DFT results

formula & symmetry & functional & result \\
\hline
NiAuSn & F-43m & r2SCAN & formation energy per atom -0.1 eV per atom \\
VMnRb₂F₆ & Fm3̄m & r²SCAN with spin–orbit coupling & magnetic polarization J (spin only) 0.16 T \\
Zn₃Rh₂Ti₄ & C2/m & r2SCAN & main component V_zz of the EFG tensor at Rh 7.58 ×10²¹ V/m²; quadrupole asymmetry parameter for rhodium 0.25 \\
Al₇Cu₂Ca₃ & R3̄m & r2SCAN & ε_2 at 3 eV excluding the intraband (Drude) term 13; ε_2 at 5 eV excluding the intraband (Drude) term 4.9 \\